First-principles data

We ran LDA on Sc2SnSb (R-3m) and found that its electronic density of states near the Fermi level (within about 0.2 eV) is 0.402 states/eV per atom and its ⟨vF⟩ is 5.772 10⁵ m/s.

When YZrAl4 (F-43m) is calculated with LDA, the electronic density of states near the Fermi level (within about 0.2 eV) is 0.352 states/eV per atom.

When HfVC (Pmn21) is calculated with PBEsol, the electronic density of states near the Fermi level (within about 0.2 eV) is 0.703 states/eV per atom, the Hill-averaged shear modulus GH is 95.91 GPa, the modulus of elasticity (Hill average) is 246.8 GPa, the direction-averaged Drude plasma frequency is 3.645 eV, the product of resistivity and electron mean free path, averaged over directions is 11.65 10⁻¹⁶ Ω m² and the ν_VRH is 0.286.

Measurements on MnPd2 (orthorhombic, Pnma) find an ordered moment of 4 μB (powder, for Mn, sample with 32 at% Mn, neutron diffraction). When MnPd2 (Immm) is calculated with r2SCAN (remark: not the ground state), the electronic density of states near the Fermi level (within about 0.2 eV) is 0.384 states/eV per atom, the ⟨vF⟩ is 6.857 10⁵ m/s, the spin polarization ratio near the Fermi energy is -30.42 % and the largest local magnetic moment (spin contribution) is 4.251 Bohr magnetons.

When AuCd-type NbPt is calculated with TM, the electronic density of states near the Fermi level (within about 0.2 eV) is 0.843 states/eV per atom and the ⟨vF⟩ is 4.103 10⁵ m/s.

We ran r2SCAN on ordered In0.5Al0.5Si (P4/mmm) and found that its electronic density of states near the Fermi level (within about 0.2 eV) is 0.426 states/eV per atom and its ⟨vF⟩ is 10.14 10⁵ m/s.

We ran WC on MgZrNi2 (P4/mmm) and found that its electronic density of states near the Fermi level (within about 0.2 eV) is 0.666 states/eV per atom and its ⟨vF⟩ is 4.635 10⁵ m/s.

We ran HSE06 on V2GaC (P63/mmc) (under biaxial strain of -1.5% in the (0001) plane) and found that its electronic density of states near the Fermi level (within about 0.2 eV) is 0.420 states/eV per atom, its strain-induced change in total energy is 6.449 meV atom⁻¹ and its average in-plane normal stress (+ tensile, − compressive) is -5.605 GPa.